{"compound": "oxygen vacancy in amorphous indium–gallium–zinc oxide (In:Ga:Zn atomic ratio 3:1:1)", "system": "168-atom supercell, sample 7", "method": "HSE06 + transition-state theory with r2SCAN prefactors", "remark": "a learned potential made the glass; not checked against measurements; the highest saddle's energy is only estimated; corrected for the glass's own relaxation", "activation energy of the defect's diffusivity at charge +2, 100 to 400 °C [eV]": 1.16, "log10 D_0 (cm²/s), q = +2, 100–400 °C": -0.5}
{"compound": "a-In-Al-Zn-O (In:Al:Zn = 3:1:2) containing an H_i defect", "system": "154-atom supercell, sample 1", "method": "HISS + transition-state theory with r2SCAN prefactors", "remark": "a learned potential made the glass; the activation energy is too high, to judge by measurements on In-Ga-Zn oxides", "activation energy of the defect's diffusivity at charge +1, 100 to 400 °C [eV]": 1.42, "log10 D_0 (cm²/s), q = +1, 100–400 °C": -0.8}